Calculated properties

silicon diselenide in P2_1/c
functional: r²SCAN+rVV10 and r²SCAN
frequency ω of the strongest infrared-active mode: 370 cm-1
integrated intensity of the strongest infrared absorption band: 309 km/mol
infrared intensity sum: 817 km/mol
highest polar LO phonon frequency: 495 cm-1

CaBi2O6 in P-31m, negative charge carriers (e⁻)
functional: HSE06 + SOC
thermoelectric power (TEP) at 900 K with doping of 1e+18 per cubic centimetre: -517 uV/K
thermoelectric power (TEP) at 900 K with doping of 1e+19 per cubic centimetre: -321 uV/K
thermoelectric power (TEP) at 900 K with doping of 1e+20 per cubic centimetre: -144 uV/K

CsCl-type LaZn in Pm-3m
functional: DFT (r2SCAN)
scattering efficiency per unit path length and solid angle of the strongest Raman peak: 0 ×10⁻⁹ per cm per sr
total Raman scattering efficiency: 0 ×10⁻⁹ per cm per sr

pyrochlore lutetium pyrogermanate
functional: DFT (r2SCAN)
pressure shift rate of the highest-frequency vibrational mode: 5.2 cm-1/GPa
−∂ln ν/∂ln V for the topmost phonon mode: 1.51
lowest mode Grüneisen parameter γi, excluding modes below 50 cm-1: 0.3
B: 226 GPa

BaSnS3 in Pnma
functional: r²SCAN+rVV10 and r²SCAN
Fröhlich coupling constant α for electrons: 1.57
polaronic binding energy of a conduction electron: 51 meV
polaron-renormalized electron effective mass: 1.0 m_0
mean polar LO phonon energy: 32 meV

AgCu3F7 in P-1
functional: DFT (r2SCAN)
cv at 298 K: 0.554 J/g·K

BaMn(BO3)2 in R-3
functional: r²SCAN+U
u_rms,∥c(O, 298 K): 0.107 Å
root-mean-square displacement of oxygen perpendicular to the c axis at 298 K: 0.079 Å

orthorhombic La2TiO5, Ti(2p) photoemission peak, reference: titanium, in space group 194
functional: DFT (r2SCAN)
core-electron binding energy (CEBE) measured from the VB top: 455.01 eV
core-level binding energy shift: 1.21 eV
initial-state contribution to the core-level shift: -0.87 eV
final-state relaxation component of ΔBE: 2.08 eV

orthorhombic chromium vanadate in Cmcm, temp. 300 K
functional: r²SCAN+U
cutoff frequency for 50% of the phonon heat transport: 98 cm-1
cutoff frequency for 90% of the phonon heat transport: 246 cm-1

CaAg2O4 in I4_1/a
functional: DFT (r2SCAN)
pressure shift rate of the highest-frequency vibrational mode: 4.3 cm-1/GPa
−∂ln ν/∂ln V for the topmost phonon mode: 0.77
lowest mode Grüneisen parameter γi, excluding modes below 50 cm-1: 0.2
B: 108 GPa

ErPS in Pnma
functional: DFT (r2SCAN)
Fröhlich coupling constant α for electrons: 0.490
polaronic binding energy of a conduction electron: 14 meV
valence-band Fröhlich constant: 0.527
polaron binding energy for holes: 15 meV
hole polaron effective mass: 0.38 m_0
mean polar LO phonon energy: 28 meV

SrAuScS3 in P21/m
functional: DFT (r2SCAN)
rms displacement of Sc along the a axis at 298 K: 0.089 Å
r.m.s. amplitude of vibration of scandium parallel to the b axis at 298 K: 0.083 Å
u_rms,∥c(Sc, 298 K): 0.104 Å
rms displacement of S along the a axis at 298 K: 0.094 Å
r.m.s. amplitude of vibration of sulfur parallel to the b axis at 298 K: 0.084 Å
u_rms,∥c(S, 298 K): 0.108 Å